Simulation summary

With r2SCAN, we obtain for the thallium scandium selenide TlScSe2 (P63/mmc) (temperature: 300) a c-axis lattice thermal conductivity at 300 K from the Boltzmann transport equation with r2SCAN of 1.04 W/mK.
With PBEsol, we obtain for intermetallic LiSr2AlSn2 (Ibam) a net magnetic moment μ of 0.00 μ_B/atom.
Calculations on the (10-1) surface of AsP3Sn2Zn2 (C2) with r2SCAN yield a surface energy of 0.87 J/m².
With HSE06, we obtain for Hf6O20SiSn3 (P2/c) an atomic volume of 11.6 A^3/atom.
With HSE06, we obtain for the copper titanium sulfide CuTi3S6 (R-3) a crystal density of 3.72 g cm⁻³.
With PBEsol, we obtain for the (201) surface of intermetallic Fe7Ga4Al20 (Pm-3) (non-spin-polarized) (remark: may be polar) a surface energy of 1.76 J/m².
With r2SCAN, we obtain for Al3H2LiO6 (R3m) a formation energy per atom of -2.63 eV/atom.
Calculations on the lithium zirconium nitride Li2Zr4N5 (P-3m1) with r2SCAN yield a phonon-limited electrical resistivity at 300 K in the lowest-resistivity direction of 36.40 μΩ·cm, a maximum-to-minimum directional resistivity ratio of 45.04, a phonon-limited resistivity at 77 K from the Ziman formula (r2SCAN) of 6.45 μΩ·cm, a phonon-limited (1/ρ)(dρ/dT) at T = 300 K from r2SCAN of 0.407 % per K, a Drude relaxation time at 300 K (r2SCAN) of 3.5 fs and a ħω_p (r²SCAN) of 5.06 eV.